* (101) surface of α-cristobalite SiO₂ with 4.9 Q³ silanols/nm², band of the Si-O stretch of OH bonded to Hf and Si (one mode per cell) at the reacting site before the step O-HfCl3* + N2H4 → O-HfCl2(NHNH2)* + HCl (earlier: HfCl4 binds at O-H and loses Cl as HCl), 1.6 nm² surface cell: r²SCAN+rVV10 mean length of the bonds involved in the stretch 1.675 Å, Cartesian force constant of the bonded pair projected onto the bond axis 18.7 eV/Å²